Hf<sub>2</sub>S<sub>2</sub>SeTe [Cm, no. 8] | rev-vdW-DF2 | calculated VBM–CBM gap 0.00 eV
Au<sub>2</sub>Lu [P6/mmm, no. 191], +1.2% [0001] uniaxial strain | vdW-DF-cx | DOS within ~0.2 eV of E<sub>F</sub> 0.601 states/eV per atom | mean Fermi velocity ⟨v<sub>F</sub>⟩ 6.114 10⁵ m/s | strain energy E<sub>s</sub> 1.062 meV per atom | stress along the uniaxial loading direction (positive for tension) 1.537 GPa
Fe<sub>5</sub>Sn [P-3m1, no. 164], under biaxial strain of -4.5% in the (0001) plane | PBEsol+DMFT | largest paramagnetic-state d-shell local moment at long times 2.123 μB | largest instantaneous d-shell magnetic moment 2.479 μB
CoNi2Se4 [C2/m], +0.5% biaxial strain in the (010) plane | DFT-HSE06 | DOS within ~0.2 eV of E<sub>F</sub> 0.353 states/eV per atom
Cd7S5Se2 [C2/m] | optB88-vdW | DOS within ~0.4 eV of E<sub>F</sub> 0.200 states/eV per atom
ScSeF [Pmmn] | DFT (LDA) (remark: doubtful: it includes the strain energy of another functional's geometry) | formation energy per atom -2.71 eV per atom
Ca2MgPt4Al3 [P-4m2] | MACE-MPA-0 (machine-learned potential) | B<sub>0</sub> 85 GPa
zinc selenate [I4<sub>1</sub>/a, no. 88] | vdW-DF2 (remark: doubtful: it includes the strain energy of another functional's geometry) | formation energy per atom -0.71 eV per atom; vs experiment: ZnSeO4 (phase not stated): formation enthalpy -674 kJ/mol, or -1.16 eV/atom
Sr<sub>3</sub>Tl [P4/mmm, no. 123] | DFT (LDA) (remark: doubtful: it relaxed to a cell whose proportions differ from the given one's by over 8%) | average volume per atom 38.8 Å3/atom
Hf7Te [Fm-3m] | DFT-PBEsol | B<sub>0</sub> 115 GPa
Nb<sub>4</sub>Ta [C2/m, no. 12], fixed ZrNb<sub>4</sub> cell | DFT-HSE06 | calculated VBM–CBM gap 0.00 eV
CrPt<sub>2</sub>Zn [P4/mmm, no. 123] | BEEF-vdW | average volume per atom 14.7 Å3/atom